Computed values

crystal  space group  case  functional  remark  result
AuCuIn2Sn4  P3m1  -  r2SCAN meta-GGA  doubtful  DOS within ~0.2 eV of E_F 0.366 states/eV per atom
ordered Sr0.5Ca0.5PdAl2Si  C2  -  HSE06 hybrid DFT  -  DOS within ~0.2 eV of E_F 0.223 states/eV per atom
hcp Li  -  -  r2SCAN meta-GGA  -  DOS within ~0.2 eV of E_F 0.460 states/eV per atom; mean Fermi velocity ⟨v_F⟩ 8.290 10⁵ m/s
CuPdSn6  R-3  -  DFT (PBEsol)  -  DOS within ~0.2 eV of E_F 0.409 states/eV per atom
B1 LaSb  -  -  DFT (PBEsol)  -  DOS within ~0.2 eV of E_F 0.155 states/eV per atom; mean Fermi velocity ⟨v_F⟩ 4.988 10⁵ m/s
CoGaNi2  P4/mmm  -2% biaxial strain in the (001) plane  TM  -  DOS within ~0.2 eV of E_F 0.882 states/eV per atom; mean Fermi velocity ⟨v_F⟩ 2.126 10⁵ m/s; spin polarisation in the vicinity of the Fermi level -74.98 %; maximum local spin moment 1.460 μ_B; strain energy per atom 6.695 meV/atom; mean in-plane stress σ_∥ (positive = tensile) -3.719 GPa
Al2Co5Ni  I4/mmm  on the lattice of Fe2Co5Ni  r2SCAN meta-GGA  -  DOS within ~0.2 eV of E_F 0.492 states/eV per atom; spin polarisation in the vicinity of the Fermi level -61.72 %; maximum local spin moment 1.551 μ_B; m_L (most magnetic element) 0.060 μ_B
NiAs-type SV  -  -  DFT (PBEsol)  -  DOS within ~0.2 eV of E_F 0.717 states/eV per atom; mean Fermi velocity ⟨v_F⟩ 3.771 10⁵ m/s
Ag9Zn  Pmmm  -  r²SCAN+SOC  doubtful: the k-mesh, or the interpolation on it, may be too coarse  DOS within ~0.2 eV of E_F 0.269 states/eV per atom
1T-MoS2  -  at 1 GPa  r²SCAN+D3(BJ)  -  DOS within ~0.2 eV of E_F 0.391 states/eV per atom; mean Fermi velocity ⟨v_F⟩ 4.092 10⁵ m/s
MnTe  P63/mmc  +2% biaxial strain in the (0001) plane, other dimensions held  DFT (PBEsol)  doubtful  DOS within ~0.2 eV of E_F 0.306 states/eV per atom
AgAu2Pd2Zn2  C2/m  -  HSE06 hybrid DFT  -  DOS within ~0.2 eV of E_F 0.240 states/eV per atom
MoNbTe6Ti  P3m1  -  rev-vdW-DF2  -  DOS within ~0.2 eV of E_F 0.506 states/eV per atom
Ag3Sn5  Pmmm  -  DFT-LDA  doubtful  DOS within ~0.2 eV of E_F 0.339 states/eV per atom
In2AlS4  I-4  -  MS-B86bl  -  DOS within ~0.2 eV of E_F 0.352 states/eV per atom
PuI3  -  sheet  DFT (PBEsol)  doubtful  DOS within ~0.2 eV of E_F 2.148 states/eV per atom; spin polarisation in the vicinity of the Fermi level 100 %
Ca2Cu3Ge2P2Pd  C2  +0.8% biaxial strain in the (001) plane  r2SCAN meta-GGA  -  DOS within ~0.2 eV of E_F 0.255 states/eV per atom; strain energy per atom 0.949 meV/atom; mean in-plane stress σ_∥ (positive = tensile) 1.256 GPa
Co2Pb5  R-3m  -  HSE06 hybrid DFT  -  DOS within ~0.2 eV of E_F 0.401 states/eV per atom
Fe3GaN  Cmcm  -  BLYP  -  DOS within ~0.2 eV of E_F 0.893 states/eV per atom; spin polarisation in the vicinity of the Fermi level -47.26 %; maximum local spin moment 1.968 μ_B
CFe2LaZn2  P4/mmm  -  r²SCAN+SOC  -  DOS within ~0.2 eV of E_F 0.605 states/eV per atom; maximum local spin moment 2.520 μ_B; maximum absolute local orbital moment 0.083 μ_B
TiNi3  Pmmn  -  EV93  -  DOS within ~0.2 eV of E_F 0.502 states/eV per atom
SiV2  I4/mcm  -  DFT (PBEsol)  -  DOS within ~0.2 eV of E_F 1.102 states/eV per atom
Cl6CuNa2Sn  R3  at 1 GPa  WC  -  DOS within ~0.2 eV of E_F 0.213 states/eV per atom
Cu2LiY2  P4/mbm  -  vdW-DF2  doubtful  DOS within ~0.2 eV of E_F 0.849 states/eV per atom